Crystal, System, Theory, Remark, Result
amorphous In-Zn oxide (In:Zn = 1:3), O atom (of those within 4 Å) whose 1s level changes most at an O vacancy holding two H (charge 0), r²SCAN, such values missed their lab check; a learned potential made the glass; some sites include a lasting rearrangement of the glass, "unsigned ¹⁷O QCC (C_Q), avg. of 7 sites 3.72 MHz; ¹⁷O NMR quadrupolar coupling magnitude abs(C_Q), lowest of 7 sites 0.94 MHz; maximum magnitude of the ¹⁷O quadrupolar coupling constant C_Q over 7 sites 5.14 MHz; variability (1 SD) in the magnitude of the ¹⁷O QCC (C_Q) across 7 sites 1.51 MHz"
the reaction SiF4* → SiF3* + F* on Si-terminated tetragonal WSi2(112) precovered with 14.5 Si per nm², 1.24 nm² cell, RPBE//rev-vdW-DF2, "an adsorbed state may be short-lived; the barrier may be far too high, as the path may not begin at the reactant's lowest pose; the search may have missed a lower arrangement of the layer; DFT didn't follow the whole path", reaction barrier measured from the adsorbed reactant 1.03 eV
hydroxylated α-Al2O3(0001) (15.3 bridging OH/nm²), "C atom (in C5H5Ni; bonded to H, 2 C and Ni; one of 5 alike) of the adsorbed product of the step O-H* + NiCp2 → O-Ni(C5H5)* + CpH, surface coverage 0.73 nm⁻²", r2SCAN ΔSCF on r2SCAN+rVV10 geometries, not checked against measurements; the product may have lower forms, "C 1s CLS relative to C coordinated to 4 H in an isolated CH4 molecule -2.30 eV; initial-state component of the C 1s binding energy shift with respect to C coordinated by 4 H atoms in gaseous CH4 0.03 eV; C 1s BE shift due to final-state effects, referenced to C with 4 bonded H neighbors in CH4 vapor -2.33 eV"
complex of one oxygen vacancy and 2 hydrogen atoms near the interface of amorphous HfO2 on single-layer MoS2, "within non-crystalline HfO2, 1.1 Å from interface no. 1", TASK, one site in one model; one charge is only metastable; the passivant doesn't stay bonded at the defect; the defect moves or rebonds away from this site; the same calculation in HSE06 missed its lab check, ε(+4/+2) − E_VBM (monolayer MoS2) 1.99 eV